RuBi2FeO6 (C2/m) by DFT-PBEsol -> spin polarisation near the Fermi level -33.32 %, largest on-site spin moment 3.046 μB
TiSi2C2Sn (P3m1) by TPSS (remark: doubtful) -> spin polarisation near the Fermi level 46.65 %